Calculated properties

| formula | symmetry | system | functional | remark | result |
|---|---|---|---|---|---|
| aqueous cleavage of the Si-N bond of Si(NHSiH3)2(OH)-NHSiH3 (a cluster model of silicon nitride) by NH2OH (by its O) | - | associative attack at 1 molar etchant, with 3 more water molecules included explicitly | ωB97M-V/C-PCM//B3LYP-D4 | this method missed its lab check | free energy of the third transition state (Si-N bond breaking) with respect to the isolated reactants at 25 °C 45.8 kJ/mol; ΔG of the product complex vs. separated reactants (25 °C) 4.7 kJ/mol |
| bare copper(111) | - | reaction [C4H9O3P]H* + MoCl5 → [C4H9O3P]MoCl4* + HCl at a full inhibitor layer of butylphosphonic acid (bound by BuPO3H2 → PC4H10O3* + ½ H2; 5.4 per nm²), 10 Pa gas pressure, 1.48 nm² cell | transition-state theory on rev-vdW-DF2//r2SCAN+rVV10 | not checked against measurements; from a constrained structure, not a true saddle; the adsorbed precursor is ionized, so this holds only at about one per cell; the final products' energy is unknown; with estimated vibrations | log10 of the net rate per site in s⁻¹ at 250 °C, for this reaction in the absence of competing ones -30.2; log10 of the net rate per site in s⁻¹ at 400 °C, for this reaction in the absence of competing ones -23.6; log10 of the net rate per site in s⁻¹ at 550 °C, for this reaction in the absence of competing ones -19.3 |
| the gas-phase dissociative electron attachment e⁻ + PdO2 → PdO⁻ + O | - | - | PBE0-D3(BJ)//ωB97X-D3(BJ) | not checked against measurements; a ground state's spin is unsure | thermodynamic threshold energy at 0 K 1.07 eV |
| 4H-SiC | - | Ru atom occupying a Si lattice site, polytype 4H, defect charge 0, Si position with 4-fold C coordination at 1.89-1.90 Å | DFT-r2SCAN | such values missed their lab check; the frozen core may make Si's shifts 10 to 20% too large | Si 2p ΔBE (initial state, defective minus perfect crystal, 11-atom average at 3.1 Å from the defect center) -0.06 eV |
| the gas-phase dissociation SnCl2(CO) → SnCl2 + CO | - | - | B2GP-PLYP-D3(BJ)//ωB97X-D3(BJ) | not checked against measurements | bond dissociation energy at 0 K 0.20 eV |
| Ir(acac)(CO)2 adsorbed on Ir(111) precovered with 1.2 acac per nm² | - | 1.61 nm² cell, acac: acetylacetonate | r2SCAN+rVV10//rev-vdW-DF2 | the same calculation in rev-vdW-DF2 missed its lab check on clean surfaces | E_ads (negative if bound) -3.32 eV; E_ads − E_ads(clean surface), positive if weaker 0.24 eV |
| a-InGaZnO (In:Ga:Zn = 1:3:6) | - | Zn atom (bonded to 4 O; to 5 O without the defect; 2.01 Å from the defect) at an O vacancy holding one H (charge -1; as H on metal; the missing O was bonded to 1 Ga and 3 Zn; nearest metals Ga at 1.7 Å, Zn at 2.0 Å, Zn at 2.7 Å, Zn at 3.1 Å and Zn at 3.2 Å) | DFT-r2SCAN | such values missed their lab check; a learned potential made the glass; it may ionize in a larger cell; metals trap two of the electrons, and in HSE06 such forms are almost never as stable as charge +1; the sign means little, as η is near 1 | QCC C_Q for Zn-67 -31.1 MHz; quadrupolar asymmetry 0.93 |
| clean p(2×2)-reconstructed Si(100) surface with asymmetric dimers compared with amorphous Al₂O₃ bearing 7.2 OH groups per nm² | - | initial uptake of BCl3 with no inhibitor, precursor gas at 10 Pa | transition-state theory on r2SCAN+rVV10 (no better than guessing on published processes) | this method missed its lab check on sticking probabilities; first steps on ideal surfaces, not a film's selectivity; one patch of a glass that a learned potential made; the slab has a lower form; this approach missed its lab check on selectivity; uptake on bare Si may be too high | log10 of the uptake-rate selectivity for bare Si over Al₂O₃ at 400 °C -0.1 |
| CHNH₂* → CHNH* + H* on Mo(110) | - | - | harmonic transition-state theory on r2SCAN+rVV10//rev-vdW-DF2 | the same calculation in rev-vdW-DF2 missed its lab check on barriers | log10 k_fwd (s⁻¹) at 200 °C 6.7; log10 k_fwd (s⁻¹) at 300 °C 7.8; log10 k_fwd (s⁻¹) at 400 °C 8.6; 300 °C reverse rate constant per site at unit coverages, log10(k/s⁻¹) -4.5 |
| atomic H adsorbed on Al-terminated θ-CuAl2(001) precovered with 4.1 CH3 per nm² | - | 1.46 nm² cell | optB88-vdW//rev-vdW-DF2 | the same calculation in rev-vdW-DF2 missed its lab check on clean surfaces; the surface itself rearranges | formation energy E_f with respect to gaseous H₂ -0.21 eV; E_ads − E_ads(clean surface), positive if weaker -0.07 eV |
| amorphous SiO2 with 4.1 OH per nm² | - | reaction Ru(dmbd)(CO)3 → Ru(dmbd)(CO)2* + CO (Ru(dmbd)(CO)3 = tricarbonyl(2,3-dimethylbutadiene)ruthenium) at a full inhibitor layer of trimethoxy(propyl)silane (bound by Si(nPr)(OMe)3 + H* → SiC5H13O2* + CH4O; 2.8 per nm²), 1.45 nm² cell, gas at 10 Pa | transition-state theory on ωB97M-V//r2SCAN+rVV10 | not checked against measurements; from a constrained structure, not a true saddle; one patch of a glass that a learned potential made; the slab has a lower form; with estimated vibrations | base-10 logarithm of the unimolecular rate constant from the adsorbed state in s⁻¹ at 250 °C -33.9 |
| additional O atom in a-Ta₅₀N₃₂O₁₈ | - | in one cell, at the highest saddle of the easiest endless path, with nearby atoms Ta 1.93, Ta 1.97, Ta 2.30, Ta 2.41 Å away | DFT-r2SCAN | a learned potential made the glass; no mode is imaginary here, as the unstable one also moves the host | wavenumber of the lowest of three localised oxygen modes in a rigid host 223 cm⁻¹; ν_2 of O (fixed host, ν_1 ≤ ν_2 ≤ ν_3) 252 cm⁻¹; ω_max of the three O vibrational modes in the frozen-host approximation 788 cm⁻¹ |
| gaseous SO2Br | - | name: bromodioxosulfur | r2SCAN-D4//ωB97X-D3(BJ) | not checked against measurements | vertical IE 10.73 eV; adiabatic ionisation potential (AIP) for forming the rearranged cation 10.07 eV; VEA 3.09 eV; electron affinity (adiabatic) 3.96 eV; first VDE of the corresponding monoanion 4.27 eV |
| isolated neutral Fe–Ga atom pair | - | lowest electronic state found, interaction energy divided by the bare nuclear Coulomb repulsion | scalar-relativistic r2SCAN | not checked against measurements | screening function φ(0.25 Å) 0.183; screening function φ(0.3 Å) 0.143; screening function φ(0.35 Å) 0.114; screening function φ(0.4 Å) 0.0893; screening function φ(0.45 Å) 0.0690; screening function φ(0.5 Å) 0.0541 |
| TlCu₂S₂ | I4/mmm, tetragonal | r2SCAN-relaxed structure | DFT-PBEsol | - | a-axis ρ₀λ figure of merit in the constant-mean-free-path approximation 16.0 ×10⁻¹⁶ Ω m²; resistivity–mean free path product for transport along c, constant-λ approximation 49.1 ×10⁻¹⁶ Ω m²; constant-mean-free-path ρλ (harmonic mean over the three principal axes) 20.7 ×10⁻¹⁶ Ω m² |
| H-covered Si(100)-p(2×1) with all dimers doubly occupied (one H per dimer Si) | - | Al atom (in C4H10Al; bonded to 2 C, and to Si of the surface) of the adsorbed product of the step Si-H* + AlEt3 → Si-AlEt2* + C2H6, adsorbate coverage of 0.85 per nm² | r2SCAN on r2SCAN+rVV10 geometries | the product may have lower forms | ground-state partial charge on Al from Bader analysis 2.10 e; final-state Bader charge of Al, including the core-hole charge 1.36 e; increase in the adsorbate's Bader electron population with the core hole (an overestimate of the charge transfer) 1.15 |
| Mg-Ti co-doped wurtzite AlN with 16.7% Mg and 16.7% Ti on the cation sites | - | (0001) thin film under -2% biaxial strain, one quasirandom Al₃₂Mg₈Ti₈N₄₈ supercell, monodomain state | DFT (LDA) | not checked against measurements | e33 1.50 C m⁻²; e31 -0.73 C m⁻²; e15 -0.41 C m⁻²; e31,f -1.37 C m⁻² |
| the gas-phase dissociative ionization e⁻ + SOF4 → SF4⁺ + O + 2 e⁻ | - | - | r2SCAN-D4//ωB97X-D3(BJ) | not checked against measurements | thermodynamic threshold energy at 0 K 15.24 eV |
| the gas-phase ion-pair formation e⁻ + CrH2 → CrH⁺ + H⁻ + e⁻ | - | - | PBE0-D3(BJ)//ωB97X-D3(BJ) | not checked against measurements | thermodynamic threshold energy at 0 K 9.12 eV |
| α-Si₃N₄ | P31c, trigonal | Mn in an interstitial position | DFT-r2SCAN | a lower state may be missing | number of singly occupied orbitals in the +2 charge state 5; number of singly occupied orbitals in the +1 charge state 4; number of singly occupied orbitals in the 0 charge state 3; number of singly occupied orbitals in the -4 charge state 1; μ_Mn in the PAW sphere at defect charge state q = +2 4.51 Bohr magnetons; μ_Mn in the PAW sphere at defect charge state q = +1 3.73 Bohr magnetons |
| Al₆Re | Cmcm, orthorhombic | Al-site vacancy, Al 8e site | LAK + defect scattering theory | not checked against measurements; only the initial slope, as a whole at.% may add far less; may not be converged with the cell's size | isotropic average of the dilute-limit defect resistivity per at.% 49.1 μΩ cm per at.% |
| Cl2 adsorbed on Si0.5Ge0.5(100)-(2×1), with one Cl on each dimer atom | - | coverage 0.82 per nm², reacted: split into 2 × Cl (on Si), 1 Cl-Cl bond opened | HSE06-D3//r2SCAN+rVV10 | not checked against measurements; one random arrangement of the alloy; other products may be lower | reactive adsorption energy relative to the gas-phase molecule (negative = exothermic) -1.73 eV |
| a-InGaZnO (In:Ga:Zn = 1:4:1) | - | O atom (bonded to 2 Ga and 1 Zn; to 1 In, 1 Ga and 2 Zn without the defect; 3.51 Å from the defect) at an O vacancy holding one H (charge +1; as H on metal; the missing O was bonded to 1 In and 2 Ga; nearest metals Zn at 2.0 Å, In at 2.3 Å, Ga at 2.7 Å, Ga at 3.1 Å and Ga at 3.4 Å) | DFT-r2SCAN | such values missed their lab check; a learned potential made the glass; includes a lasting rearrangement of the glass | electric quadrupole coupling constant C_Q of the O-17 nucleus -5.87 MHz; quadrupolar asymmetry 0.87 |
| the gas-phase ion-pair formation e⁻ + AlCl2(OEt) → AlCl2⁻ + OEt⁺ (rearranged) + e⁻ | - | - | ωB97M-V//ωB97X-D3(BJ) | not checked against measurements | thermodynamic threshold energy at 0 K 8.69 eV |